{"compound": "Ca5Y", "space_group": "Cm", "method": "r2SCAN", "magnetic moment per atom [Bohr magnetons per atom]": 0.00}
{"compound": "monoclinic FeCs5O4", "space_group": "#14", "method": "r2SCAN+U+rVV10", "magnetic moment per atom [Bohr magnetons per atom]": 0.00}